Compound	Symmetry	Case	Method	Result	measured
Rh6CoNiAl8	No. 139	+1.5% biaxial strain in the (001) plane	r2SCAN+rVV10	computed E_gap 0.0 eV	-
Fe4PtAl5	P4/mmm	-	MACE-MPA-0 (machine-learned potential)	bulk elastic modulus 154 GPa	-
SnGeTe3	No. 162	-	rev-vdW-DF2	V/N 32 Å^3/atom	-
Zr2Co2Li	No. 71	-1% uniaxial strain along [010]	MS2	strain energy per atom 0.699 meV per atom; axial stress under uniaxial loading (tensile positive) -1.333 GPa	-
Zr5PtFe4	No. 123	spins ferromagnetic	PBEsol	net magnetization 0.1 μ_B/atom	-
SbS3	P-1	on the lattice of VS3	HSE06+D3(BJ)	computed E_gap 0.0 eV	-
FePt3Cd2	No. 123	on the lattice of FePt3Zn2	WC	mean density of states in a window of roughly ±0.2 eV centred on E_F 0.562 states/eV per atom; spin polarization near E_F -50.00 %; largest single-site spin moment (m_max) 2.986 Bohr magnetons	-
ilmenite-type CuVO3	No. 148	+1.5% uniaxial strain along [0001]	r²SCAN	lattice parameter a 4.918 Å; length of lattice vector c 14.27 Å; D_calc 5.414 g/cm³; mean nearest-neighbour distance 1.830 Å; smallest first-neighbour distance of oxygen 1.779 Å; maximum distance from O to its first-shell neighbors 2.247 Å	-
ScCrC2	No. 129	-	HSE06	E_form 0.0 eV per atom	-
Os9O10	No. 2	-	MS0	mean density of states in a window of roughly ±0.4 eV centred on E_F 0.593 states/eV per atom	-
Ag2PdF3Br	No. 38	on the lattice of K2PdF3Br	PBEsol	mean nearest-neighbour distance 2.128 Å; mean distance between the silver site and the 6 closest atoms 2.797 Å	-
Ba3CaGe2O8	No. 164	-	rigid-ion Morse (force field)	V/N 16 Å^3/atom	-
CaSe	No. 221	-	HSE06	computed E_gap 1.6 eV	CaSe (NaCl type, Fm-3m): band gap = 3.85 eV (single crystal, 2 K, indirect, X conduction band to Gamma valence band)
Ca2GeAs2	No. 36	-	PET-OMat-S (machine-learned potential)	softest optical mode frequency at q = 0 (negative if unstable) 57.19 cm⁻¹	-
In7GaTe3Se5	P3m1	at 4.5 GPa	HSE06+D3	volume strain ε_V -12.67 %	-
ordered Hf0.25Ti0.75O2	No. 71	+0.8% uniaxial strain along [100]	r²SCAN	V/N 11 Å^3/atom	-